At the r2SCAN on r2SCAN+rVV10 geometries level, an unsupported (110) nanosheet of 5 cation layers taken from cubic rock-salt MgO (Fm-3m) (no adsorbates) (remark: not checked against measurements) shows a surface energy σ (mean of both faces) of 2.5 J m-2, an energy relative to the bulk rock salt (Fm-3m) phase of 785.6 meV per cation and a magnitude of the vacuum-level step across the film of 0.00 eV.
At the HSE06 on r2SCAN+rVV10 geometries level, an unsupported 4-cation-layer slab model of the rutile (P42/mnm) TiO2 (110) surface (biaxial strain ε = -2%, bare surfaces) (remark: not checked against measurements) shows a surface energy σ (mean of both faces, relative to the equally strained crystal) of 0.4 J m-2 and a magnitude of the vacuum-level step across the film of 0.00 eV.
According to PBEsol on r2SCAN+rVV10 geometries, a β-Ga2O3 film (C2/m phase, (001) orientation, free-standing, 6 cation layers) (indexed on a 12.2 × 3.0 × 5.8 Å cell, 2×1 cell, with 2 × (O replaced by NH) on each face per 37 Å² cell) (remark: not checked against measurements) has a surface energy σ (mean of both faces, relative to the crystal and free NH3 and H2O at 0 K) of 1.6 J m-2, an energy relative to the bulk β (C2/m) phase and free NH3 and H2O at 0 K of 315.1 meV per cation and a reaction energy ΔE per replacement of O with NH on the pristine film, consuming NH3 and releasing H2O (negative if favourable) of 0.243 eV.
In experiments on Cu (Fm-3m), the mean surface energy is 1.65 J/m². At the RPBE on rescaled PBEsol geometries level, the (112) surface of copper (Cu) (Fm-3m, cubic) (vicinal to (111), no surface reconstruction) (remark: not checked against measurements) shows a surface energy σ of 1.3 J m-2.